Simulation summary

Calculations on Ca2RuZnO6 in I4/m with r2SCAN yield a near-Fermi-level density of states (DOS, window half-width ≈ 0.2 eV) of 0.244 states/eV per atom, an electron spin polarization in an energy window around E_F of 100 % and a largest on-site spin moment of 1.210 μ_B.
With GFN1-xTB (tight binding), we obtain for ordered In0.5Ga0.25Al0.25N in Amm2 (-1% uniaxial strain along [100]) a strain energy per atom of 0.504 meV per atom and a uniaxial stress (tension positive) of -1.100 GPa.
With HSE06, we obtain for stannite Cu2CdGeTe4 (+1.2% biaxial strain in the (001) plane) a volume of 29.2 Å³ per atom.
Calculations on Mo5CrN6 in C2/m with optB86b-vdW yield a magnetic moment per atom of 0.26 Bohr magnetons per atom.